DFT results

compound & space group & system & functional & remark & result \\
\hline
CdZnSn2O6 & R3 & -1.6% equibiaxial strain in (0001) & PET-OMAD-S (machine-learned potential) & - & E_strain 6.216 meV atom⁻¹; ⟨σ_∥⟩ (tension positive) -5.191 GPa \\
ScInO3 & R3c & +0.5% equibiaxial strain in (10-10) & DFT-PBEsol & - & E_strain 0.486 meV atom⁻¹; ⟨σ_∥⟩ (tension positive) 1.264 GPa \\
LaFe3Sn2 & P6/mmm & +1.6% equibiaxial strain in (0001) & MACE-MPA-0 (machine-learned potential) & - & E_strain 5.615 meV atom⁻¹; ⟨σ_∥⟩ (tension positive) 2.793 GPa \\
NaLiAsPN4 & I-4 & under uniaxial strain of -0.75% in the [001] direction & DFT-PBEsol & - & E_strain 0.175 meV atom⁻¹; uniaxial stress (tension positive) -0.577 GPa \\
Zn4S3Te & Cm & -1% biaxial strain in the (001) plane & DFT-r2SCAN & - & E_strain 1.692 meV atom⁻¹; ⟨σ_∥⟩ (tension positive) -1.183 GPa \\
W4Se5S3 & Cm & -3.6% equibiaxial strain in (100) & GFN1-xTB (tight binding) & - & E_strain 34.31 meV atom⁻¹; ⟨σ_∥⟩ (tension positive) -9.021 GPa \\
alpha-Al2O3 & R-3c & -2.4% equibiaxial strain in (0001) & rigid-ion Morse (force field) & - & E_strain 18.82 meV atom⁻¹; ⟨σ_∥⟩ (tension positive) -15.60 GPa \\
Rb2AgSb & Cmcm & +1.6% (100) biaxial strain, out-of-plane dimension fixed & PET-OMat-S (machine-learned potential) & - & E_strain 2.335 meV atom⁻¹; ⟨σ_∥⟩ (tension positive) 0.577 GPa \\
Pb2SeTe & Pm & +3% biaxial strain in the (010) plane & DFT-PBE & doubtful & E_strain 9.180 meV atom⁻¹ \\
SnWO5 & Pmc21 & under uniaxial strain of +1% in the [001] direction & MACE-MPA-0 (machine-learned potential) & - & E_strain 0.185 meV atom⁻¹; uniaxial stress (tension positive) 0.353 GPa \\
Pb5CdTe6 & C2/m & under uniaxial strain of -2% in the [100] direction & PET-MAD-S 1.6 (machine-learned potential) & - & E_strain 1.594 meV atom⁻¹; uniaxial stress (tension positive) -0.748 GPa \\
HgIn & R-3m & -1.2% biaxial strain in the (0001) plane & DFT-r2SCAN & doubtful: the k-mesh, or the interpolation on it, may be too coarse & E_strain 0.737 meV atom⁻¹; ⟨σ_∥⟩ (tension positive) -0.585 GPa \\
WMoS2Se2 & P-6m2 & under uniaxial strain of -1% in the [1-100] direction & GFN1-xTB (tight binding) & - & E_strain 0.939 meV atom⁻¹; uniaxial stress (tension positive) -1.652 GPa \\
In4Te2SeS & P3m1 & -1.5% equibiaxial strain in (0001) & PET-MAD-S 1.6+D3(BJ) (machine-learned potential) & - & E_strain 3.444 meV atom⁻¹; ⟨σ_∥⟩ (tension positive) -1.193 GPa \\
Cu4InGa3O8 & P-3m1 & [11-20], [0001] shear strain component = +2.25% & CHGNet 0.3.0 (machine-learned potential) & - & E_strain 0.310 meV atom⁻¹; shear stress τ 0.362 GPa \\
In3GaSbAs3 & R3m & -0.5% equibiaxial strain in (0001) & MACE-MPA-0 (machine-learned potential) & - & E_strain 0.475 meV atom⁻¹; ⟨σ_∥⟩ (tension positive) -0.514 GPa \\
Ga3As2Sb & Imm2 & +0.75% equibiaxial strain in (001) & DFT-PBEsol & - & E_strain 0.767 meV atom⁻¹; ⟨σ_∥⟩ (tension positive) 0.743 GPa \\
CdZnTe2 & R3m & -0.75% equibiaxial strain in (0001) & AM05 & - & E_strain 1.382 meV atom⁻¹; ⟨σ_∥⟩ (tension positive) -0.593 GPa \\
TiV4Mo & F-43m & +1.6% uniaxial strain along [001] & CHGNet 0.3.0 (machine-learned potential) & - & E_strain 0.904 meV atom⁻¹; uniaxial stress (tension positive) 1.217 GPa \\
Sn2GeSe3 & P-3m1 & [11-20], [0001] shear strain component = +4.5% & PET-MAD-S 1.6 (machine-learned potential) & - & E_strain 7.232 meV atom⁻¹; shear stress τ 1.988 GPa \\
GeSi9 & R3m & under uniaxial strain of +2% in the [1-100] direction & SevenNet-0 (machine-learned potential) & - & E_strain 3.024 meV atom⁻¹; uniaxial stress (tension positive) 2.322 GPa \\
Sn2GeSiO8 & I-4 & +0.75% equibiaxial strain in (100) & PET-OMat-S (machine-learned potential) & - & E_strain 0.610 meV atom⁻¹; ⟨σ_∥⟩ (tension positive) 1.192 GPa \\
AgInSeTe & I212121 & -2.4% equibiaxial strain in (001) & DFT-PBE & - & E_strain 4.377 meV atom⁻¹; ⟨σ_∥⟩ (tension positive) -0.937 GPa \\
WMoS4 & - & sheet, +3% in-plane uniaxial strain perpendicular to the shortest lattice vector & GFN1-xTB (tight binding) & - & E_strain 7.453 meV atom⁻¹; uniaxial stress as force per unit width (positive for tension) 2.547 N/m \\